DFT results

Q: What does r2SCAN give for cubic NiPd3Zn4As4 [P-43m, No. 215]?
A: The enthalpy of formation is -0.3 eV per atom.

Task: estimate the r²SCAN+D3(BJ)-ATM result for BaMgLi2V2O8 [P-3] (remark: without LO-TO splitting).
Answer: ω_max(Γ) 886 cm^-1